First-principles data

LaPt4Si in Cmmm was studied in LDA, where its density of states within about 0.4 eV of the Fermi level equals 0.412 states/eV per atom.
Y2Ru2O7 pyrochlore was studied in PBEsol+DMFT, where its largest lasting moment of a d shell in the paramagnet equals 1.601 μB and its largest instantaneous moment of a d shell equals 2.031 μB.
Within rVV10, neutral interstitial Te (Te_i) in InGa3Te3S in P3m1 (32-atom cell, from the pure elements) is found to have a defect formation energy of 1.78 eV.
Co incorporated on the Ni sublattice (Co_Ni) in Mg5Ni in P-62m (1 in 6) was studied in r2SCAN, where its lattice constant a equals 5.246 Å, its lattice constant c equals 4.786 Å, its mean distance from the doped site to its 12 nearest neighbours equals 2.980 Å and its change in volume per atom equals 0.407 %.
Within r2SCAN, pyrite-type PbO2(001) (10.8 Å film) is found to have a calculated smallest direct gap of 0.356 eV.
Within SCAN+rVV10, a neutral Se-on-Te antisite defect (Se_Te) (site 4 of 4) in TaWSe2Te2 in P3m1 (36-atom cell) is found to have a density of states within about 0.4 eV of the Fermi level of 0.407 states/eV per atom.
Within PBEsol, Cs2TaBr6 in Fm-3m is found to have a volume of 33.5 Å³ per atom.
MgHg2Se3(100) in Imm2 (4.3 Å film) was studied in HSE06, where its mean distance to the nearest neighbour equals 2.539 Å, its distance between the film's outermost nuclei equals 2.583 Å and its shortest distance between two atoms equals 2.511 Å.
V3Al in P4/mmm was studied in MS-B86bl, where its density of states within about 0.4 eV of the Fermi level equals 0.849 states/eV per atom.
Fe3Co3Pt2 in Fmmm was studied in N12, where its energy of formation equals -0.07 eV per atom.
Within vdW-DF-C09, a neutral Pt vacancy in PtCu6Zn in P4/mmm (32-atom cell) is found to have a density of states within about 0.4 eV of the Fermi level of 0.316 states/eV per atom.
Within PBEsol, Zr2N2O in I4/mmm is found to have an energy of formation of -2.19 eV per atom.
Ge2Si7C in R3m was studied in sX-LDA, where its calculated band gap equals 0.00 eV.
Neutral interstitial Zn (Zn_i) in LaScZn2 in P4/mmm (32-atom cell) was studied in r2SCAN, where its density of states within about 0.4 eV of the Fermi level equals 0.749 states/eV per atom.
Cs2SiH6(110) in Fm-3m (5.9 Å film) was studied in HISS+SOC, where its calculated smallest direct gap equals 3.677 eV.
Within HSE06, the (100) surface of Ca2HfO4 in Pbam (14.2 Å film) is found to have a surface energy of 1.49 J/m².